First-principles data

r2SCAN+rVV10 on rescaled r2SCAN geometries gives Cl bound to the Si vacancy in CoSi [P2<sub>1</sub>3] (Cl next to 7 Co and 3 Si) (remark: not checked against measurements; the small cell strains the interstitial, raising its energy) a binding energy of interstitial chlorine to the vacancy excluding ZPE (positive for attraction) of 7.07 eV and a zero-point-corrected vacancy binding energy E<sub>bind</sub> of interstitial Cl (ZPE from r2SCAN, positive when binding is favorable) of 7.10 eV.